| Compound | Symmetry | System | Functional | Remark | Result |
|---|---|---|---|---|---|
| Ca3N2 | R-3c | holes | r2SCAN + spin-orbit coupling | The undoped crystal's own electrons and holes change the coefficient by 10 μV/K or more up to 10¹⁸ per cm³ at 900 K, and the second set's often at heavier doping and lower temperature too. Those values hang on the gap, and on giving electrons and holes the same relaxation time. r2SCAN usually makes a gap too narrow. HSE06 gives these bands a gap of 1.72 eV | Seebeck coefficient α for a doping density of 1e+18/cm³ at 600 K 817 μV/K; Seebeck coefficient α for a doping density of 1e+19/cm³ at 600 K 619 μV/K; Seebeck coefficient α for a doping density of 1e+20/cm³ at 600 K 420 μV/K; Seebeck coefficient α for a doping density of 1e+21/cm³ at 600 K 224 μV/K |
| BaIn2O4 | P21/c | electrons | HSE06 | - | Seebeck coefficient α for a doping density of 1e+18/cm³ at 600 K -423 μV/K; Seebeck coefficient α for a doping density of 1e+19/cm³ at 600 K -231 μV/K; Seebeck coefficient α for a doping density of 1e+20/cm³ at 600 K -80 μV/K |
| tetragonal Cs₃SiF₇ | P4/mbm | holes | r2SCAN + spin-orbit coupling | - | Seebeck coefficient α for a doping density of 1e+18/cm³ at 600 K 837 μV/K; Seebeck coefficient α for a doping density of 1e+19/cm³ at 600 K 638 μV/K; Seebeck coefficient α for a doping density of 1e+20/cm³ at 600 K 440 μV/K; Seebeck coefficient α for a doping density of 1e+21/cm³ at 600 K 239 μV/K |
| rhombohedral K₂CdSe₂O₆ | R3̄m | holes | r2SCAN + spin-orbit coupling | The holes are so heavy that they may hop rather than move in bands, which the calculation assumes | Seebeck coefficient α for a doping density of 1e+18/cm³ at 600 K 818 μV/K; Seebeck coefficient α for a doping density of 1e+19/cm³ at 600 K 620 μV/K; Seebeck coefficient α for a doping density of 1e+20/cm³ at 600 K 421 μV/K; Seebeck coefficient α for a doping density of 1e+21/cm³ at 600 K 218 μV/K |
| SrMgGe | Pnma | electrons | HSE06 + spin-orbit coupling | - | Seebeck coefficient α for a doping density of 1e+18/cm³ at 600 K -274 μV/K; Seebeck coefficient α for a doping density of 1e+19/cm³ at 600 K -345 μV/K; Seebeck coefficient α for a doping density of 1e+20/cm³ at 600 K -202 μV/K; Seebeck coefficient α for a doping density of 1e+21/cm³ at 600 K -103 μV/K |
| triclinic Ag₆SeSF₂ | P1 | holes | r2SCAN + spin-orbit coupling | The undoped crystal's own electrons and holes change the coefficient by 10 μV/K or more up to 10¹⁸ per cm³ at 600 K and up to 10¹⁹ at 900 K, and the second set's often at heavier doping and lower temperature too. Those values, of which some even have their sign reversed, hang on the gap, and on giving electrons and holes the same relaxation time. r2SCAN usually makes a gap too narrow. HSE06 gives these bands a gap of 1.28 eV | Seebeck coefficient α for a doping density of 1e+18/cm³ at 600 K 636 μV/K; Seebeck coefficient α for a doping density of 1e+19/cm³ at 600 K 452 μV/K; Seebeck coefficient α for a doping density of 1e+20/cm³ at 600 K 257 μV/K; Seebeck coefficient α for a doping density of 1e+21/cm³ at 600 K 87 μV/K |
| trigonal LiKSO₄ | - | holes | HSE06 + spin-orbit coupling | - | Seebeck coefficient α for a doping density of 1e+18/cm³ at 600 K 824 μV/K; Seebeck coefficient α for a doping density of 1e+19/cm³ at 600 K 625 μV/K; Seebeck coefficient α for a doping density of 1e+20/cm³ at 600 K 427 μV/K; Seebeck coefficient α for a doping density of 1e+21/cm³ at 600 K 229 μV/K |
| orthorhombic BiBa₂SbS₅ | Cmc2₁ | electrons | HSE06 + spin-orbit coupling | - | Seebeck coefficient α for a doping density of 1e+18/cm³ at 600 K 1 μV/K; Seebeck coefficient α for a doping density of 1e+19/cm³ at 600 K -140 μV/K; Seebeck coefficient α for a doping density of 1e+20/cm³ at 600 K -145 μV/K; Seebeck coefficient α for a doping density of 1e+21/cm³ at 600 K -59 μV/K |
| monoclinic CuGe₂P₃ | Cc | electrons | HSE06 + spin-orbit coupling | - | Seebeck coefficient α for a doping density of 1e+18/cm³ at 600 K -464 μV/K; Seebeck coefficient α for a doping density of 1e+19/cm³ at 600 K -274 μV/K; Seebeck coefficient α for a doping density of 1e+20/cm³ at 600 K -124 μV/K; Seebeck coefficient α for a doping density of 1e+21/cm³ at 600 K -75 μV/K |
| triclinic CaSrAs₂O₇ | P1̄ | electrons | r2SCAN + spin-orbit coupling | - | Seebeck coefficient α for a doping density of 1e+18/cm³ at 600 K -492 μV/K; Seebeck coefficient α for a doping density of 1e+19/cm³ at 600 K -297 μV/K; Seebeck coefficient α for a doping density of 1e+20/cm³ at 600 K -124 μV/K |
| orthorhombic Ag₂GeSe₂S | Cmc2₁ | holes | r2SCAN + spin-orbit coupling | The undoped crystal's own electrons and holes change the coefficient by 10 μV/K or more up to 10¹⁸ per cm³ at 600 K and up to 10¹⁹ at 900 K, and the second set's often at heavier doping and lower temperature too. Those values, of which some even have their sign reversed, hang on the gap, and on giving electrons and holes the same relaxation time. r2SCAN usually makes a gap too narrow. HSE06 gives these bands a gap of 1.05 eV | Seebeck coefficient α for a doping density of 1e+18/cm³ at 600 K 368 μV/K; Seebeck coefficient α for a doping density of 1e+19/cm³ at 600 K 414 μV/K; Seebeck coefficient α for a doping density of 1e+20/cm³ at 600 K 226 μV/K; Seebeck coefficient α for a doping density of 1e+21/cm³ at 600 K 103 μV/K |
| monoclinic Tl₃BSe₃ | P2₁/m | electrons | HSE06 + spin-orbit coupling | - | Seebeck coefficient α for a doping density of 1e+18/cm³ at 600 K -571 μV/K; Seebeck coefficient α for a doping density of 1e+19/cm³ at 600 K -374 μV/K; Seebeck coefficient α for a doping density of 1e+20/cm³ at 600 K -190 μV/K; Seebeck coefficient α for a doping density of 1e+21/cm³ at 600 K -55 μV/K |
| monoclinic Cu₄Na₂S₃ | C2/m | holes | HSE06 + spin-orbit coupling | - | Seebeck coefficient α for a doping density of 1e+18/cm³ at 600 K 581 μV/K; Seebeck coefficient α for a doping density of 1e+19/cm³ at 600 K 384 μV/K; Seebeck coefficient α for a doping density of 1e+20/cm³ at 600 K 196 μV/K; Seebeck coefficient α for a doping density of 1e+21/cm³ at 600 K 46 μV/K |
| orthorhombic Ag₃LiO₂ | Ibam | electrons | HSE06 + spin-orbit coupling | - | Seebeck coefficient α for a doping density of 1e+18/cm³ at 600 K -592 μV/K; Seebeck coefficient α for a doping density of 1e+19/cm³ at 600 K -394 μV/K; Seebeck coefficient α for a doping density of 1e+20/cm³ at 600 K -203 μV/K; Seebeck coefficient α for a doping density of 1e+21/cm³ at 600 K -67 μV/K |
| orthorhombic AgLaBaTe₂S | Cmcm | electrons | HSE06 + spin-orbit coupling | - | Seebeck coefficient α for a doping density of 1e+18/cm³ at 600 K -503 μV/K; Seebeck coefficient α for a doping density of 1e+19/cm³ at 600 K -308 μV/K; Seebeck coefficient α for a doping density of 1e+20/cm³ at 600 K -133 μV/K |
| HoCuPb | P63mc | holes | HSE06 | - | Seebeck coefficient α for a doping density of 1e+18/cm³ at 600 K -19 μV/K; Seebeck coefficient α for a doping density of 1e+19/cm³ at 600 K -19 μV/K; Seebeck coefficient α for a doping density of 1e+20/cm³ at 600 K -19 μV/K; Seebeck coefficient α for a doping density of 1e+21/cm³ at 600 K 4 μV/K |
| trigonal ZnCdSe₂ | P3m1 | holes | r2SCAN + spin-orbit coupling | - | Seebeck coefficient α for a doping density of 1e+18/cm³ at 600 K 577 μV/K; Seebeck coefficient α for a doping density of 1e+19/cm³ at 600 K 382 μV/K; Seebeck coefficient α for a doping density of 1e+20/cm³ at 600 K 212 μV/K; Seebeck coefficient α for a doping density of 1e+21/cm³ at 600 K 87 μV/K |
| orthorhombic ZrPbO₃ | Pbam | electrons | r2SCAN + spin-orbit coupling | - | Seebeck coefficient α for a doping density of 1e+18/cm³ at 600 K -493 μV/K; Seebeck coefficient α for a doping density of 1e+19/cm³ at 600 K -299 μV/K; Seebeck coefficient α for a doping density of 1e+20/cm³ at 600 K -139 μV/K; Seebeck coefficient α for a doping density of 1e+21/cm³ at 600 K -45 μV/K |
| tetragonal HgMgTe₂ | I4̄2d | electrons | HSE06 + spin-orbit coupling | - | Seebeck coefficient α for a doping density of 1e+18/cm³ at 600 K -322 μV/K; Seebeck coefficient α for a doping density of 1e+19/cm³ at 600 K -146 μV/K; Seebeck coefficient α for a doping density of 1e+20/cm³ at 600 K -47 μV/K |
| trigonal ScAgS₂ | P3̄m1 | electrons | r2SCAN + spin-orbit coupling | The undoped crystal's own electrons and holes change the coefficient by 10 μV/K or more up to 10¹⁸ per cm³ at 900 K, and the second set's often at heavier doping and lower temperature too. Those values hang on the gap, and on giving electrons and holes the same relaxation time. r2SCAN usually makes a gap too narrow. HSE06 gives these bands a gap of 1.91 eV | Seebeck coefficient α for a doping density of 1e+18/cm³ at 600 K -633 μV/K; Seebeck coefficient α for a doping density of 1e+19/cm³ at 600 K -436 μV/K; Seebeck coefficient α for a doping density of 1e+20/cm³ at 600 K -245 μV/K; Seebeck coefficient α for a doping density of 1e+21/cm³ at 600 K -101 μV/K |
| tetragonal Al₂CuAsSe₂ | I4̄m2 | holes | r2SCAN + spin-orbit coupling | The undoped crystal's own electrons and holes change the coefficient by 10 μV/K or more up to 10¹⁸ per cm³ at 900 K, and the second set's often at heavier doping and lower temperature too. Those values hang on the gap, and on giving electrons and holes the same relaxation time. r2SCAN usually makes a gap too narrow. HSE06 gives these bands a gap of 1.77 eV | Seebeck coefficient α for a doping density of 1e+18/cm³ at 600 K 697 μV/K; Seebeck coefficient α for a doping density of 1e+19/cm³ at 600 K 499 μV/K; Seebeck coefficient α for a doping density of 1e+20/cm³ at 600 K 307 μV/K; Seebeck coefficient α for a doping density of 1e+21/cm³ at 600 K 147 μV/K |
| monoclinic SnGa₄O₈ | C2/m | electrons | HSE06 + spin-orbit coupling | - | Seebeck coefficient α for a doping density of 1e+18/cm³ at 600 K -423 μV/K; Seebeck coefficient α for a doping density of 1e+19/cm³ at 600 K -231 μV/K; Seebeck coefficient α for a doping density of 1e+20/cm³ at 600 K -79 μV/K |
| TeS | P1 | electrons | r2SCAN + spin-orbit coupling | The undoped crystal's own electrons and holes change the coefficient by 10 μV/K or more up to 10¹⁸ per cm³ at 900 K, and the second set's often at heavier doping and lower temperature too. Those values hang on the gap, and on giving electrons and holes the same relaxation time. r2SCAN usually makes a gap too narrow. HSE06 gives these bands a gap of 1.33 eV | Seebeck coefficient α for a doping density of 1e+18/cm³ at 600 K -550 μV/K; Seebeck coefficient α for a doping density of 1e+19/cm³ at 600 K -354 μV/K; Seebeck coefficient α for a doping density of 1e+20/cm³ at 600 K -180 μV/K; Seebeck coefficient α for a doping density of 1e+21/cm³ at 600 K -96 μV/K |
| hexagonal MoN₂ | P6₃/mmc | holes | r2SCAN + spin-orbit coupling | The undoped crystal's own electrons and holes change the coefficient by 10 μV/K or more up to 10¹⁸ per cm³ at 900 K, and the second set's often at heavier doping and lower temperature too. Those values hang on the gap, and on giving electrons and holes the same relaxation time. r2SCAN usually makes a gap too narrow. HSE06 gives these bands a gap of 1.50 eV | Seebeck coefficient α for a doping density of 1e+18/cm³ at 600 K 594 μV/K; Seebeck coefficient α for a doping density of 1e+19/cm³ at 600 K 398 μV/K; Seebeck coefficient α for a doping density of 1e+20/cm³ at 600 K 216 μV/K; Seebeck coefficient α for a doping density of 1e+21/cm³ at 600 K 80 μV/K |